gaseous LaCl3⁻, doublet, anion of: lanthanum trichloride; ωB97X-D3(BJ); La-Cl distance (center to ligand) 2.670 Å; Cl-La-Cl angle 116 degrees